Experiment gives LiI (Fm-3m) a zone-centre TO phonon of 144 cm⁻¹ (NaCl structure). When cubic LiI is calculated with MS2, the ω$_{TO}$(Γ) is 130 cm^-1.